At the PBE+D3(BJ) level, ZnS (P63/mmc) shows a total energy per atom referenced to the zinc-blende (B3) structure of 274.9 meV/atom.